DFT results

- Ti$_2$InN in R-3m, rhombohedral: DFT (PBEsol) volume 14.1 Å³ per atom
- Ba$_2$BiNbO$_6$ in C2/m, monoclinic: MACE-MPA-0 (machine-learned potential) volume 16.4 Å³ per atom
- Sn2ZrO4 in P42/mbc: MACE-MPA-0 (machine-learned potential) lowest optical phonon at the zone centre (negative if imaginary) 47.74 cm⁻¹
- Pb3SnTi2O9 in P4/mmm, at 1.5 GPa: DFT (PBEsol) calculated band gap 1.71 eV
- AgAlTiS$_4$ in C2, monoclinic: HSEsol calculated smallest direct gap 2.112 eV
- ordered CrCu$_2$Al$_{2.5}$In$_{1.5}$ in C2, monoclinic: DFT (PBEsol) net moment 0.42 μB per atom
- TaSi$_3$C$_4$ in Amm2, orthorhombic: GFN1-xTB (tight binding) (remark: without LO-TO splitting) top optical phonon 753 cm⁻¹
- ZrNbSi$_2$Bi$_2$ in P4mm, tetragonal, uniaxially strained by +2.4% along [001]: DFT (r2SCAN) volume 20.8 Å³ per atom